Simulation summary

crystal	space group	case	method	volume [Å³/atom]
AlBP2	P3m1	+1% biaxial strain in the (0001) plane	GGA-PBEsol	16.0
ordered ZnS0.25Se0.25Te0.5	P3m1	-	r²SCAN	24.8
TaW3Mo3	Cm	+1% biaxial strain in the (001) plane	GGA-PBE	16.4
ZrTaTi2Si4	Cmmm	+1% uniaxial strain along [100]	GGA-PBEsol	15.4